First-principles data

PBEsol gives a (100) film of YRh2Ga2 (around 8 Å in thickness, indices relative to the ordered structure's axes) a DOS near EF (about ±0.2 eV) of 0.490 states/eV per atom.
r²SCAN predicts that La2Ga2Te2SeS (space group #6) has an average Se nearest-neighbor distance of 2.505 angstrom and an average S nearest-neighbor distance of 2.948 angstrom.
PBEsol predicts that Zr2CuGe4 (001) (space group #63) (film thickness 9.4 Å) has a specific surface energy of 1.71 J/m².
SevenNet-0 (machine-learned potential) predicts that a neutral vacant O site (site 6 of 6) in ScZn3AlO6 (space group #160) (33-atom host supercell, chemical potentials taken from the elemental phases) has an E_form of 6.16 eV.
r²SCAN gives Bi substituting for Te in CsLaTe2 (space group P63/mmc) (6.25% Bi) a total spin magnetic moment of the cell of 1 Bohr magnetons and a largest atomic spin magnetic moment of 0.484 Bohr magnetons.
r2SCAN+D3(BJ) predicts that O replacing C (next to 3 Ti and 3 V) in Ti5V3C2N2 (space group #8) (on 1 of 4 sublattice sites) has a substitutional energy of -2.81 eV.
r²SCAN gives vanadium replacing Ge in Cu2GeTe3 (space group #8) (on 1 of 5 sublattice sites) (remark: doubtful: the average over energy may be far from the value at the Fermi level itself, and can even change the other way) a DOS near EF (about ±0.4 eV) of 0.249 states/eV per atom.
HSE06 gives the (110) surface of MgInSnBi (space group P4mm) (14.6 Å film) (remark: doubtful) a DOS near EF (about ±0.2 eV) of 0.361 states/eV per atom.
PBEsol predicts that the (11-20) surface of TaNbC (space group P3m1) (4.7 Å film) has a specific surface energy of 3.49 J/m².
HSE06 gives Bi replacing Sn in Ag4Sn2Se5 (space group #12) (on 1 of 6 sublattice sites) (remark: doubtful: it includes the strain energy of another functional's geometry) a substitutional energy of -0.15 eV.
r²SCAN gives Pb replacing Co in D019 MoCo3 (on 1 of 18 sublattice sites) (remark: doubtful) an a-axis lattice constant of 5.142 angstrom, a unit cell dimension c of 4.188 angstrom, an average bond length at the dopant site (12 nearest neighbors) of 2.674 angstrom and a per-atom volume change ΔV/V0 of 5.260 %.
r²SCAN gives Sn replacing Si (site 4 of 9) in Ge5Si9C2 (space group #6) (on 1 of 18 sublattice sites) a calculated electronic gap between occupied and empty levels of 0.000 eV.
rMS-RPBEl predicts that Hg2SiS4 (100) (space group #121) (film thickness 8.7 Å) has a calculated lowest direct bandgap of 2.350 eV.
PBEsol gives S replacing N (site 3 of 6) in ZrTiN2 (space group #99) (on 1 of 24 sublattice sites) a DOS near EF (about ±0.4 eV) of 0.412 states/eV per atom.
r²SCAN predicts that ZrNi4P2 (space group #136) has an a-axis lattice constant of 6.893 angstrom, a unit cell dimension c of 3.548 angstrom, a calculated density of 7.644 g/cm^3, an average nearest-neighbor distance ⟨dNN⟩ of 2.310 angstrom and a min. internuclear distance of 2.240 angstrom.
HSE06 gives HgSnSe (space group #67) a DOS near EF (about ±0.4 eV) of 0.124 states/eV per atom.